1. PtSi5C5Sn in #156: PBE DOS near E_F (about ±0.4 eV) 0.118 states/eV per atom
2. K3W4O12 in Im-3m: PBE DOS near E_F (about ±0.4 eV) 0.176 states/eV per atom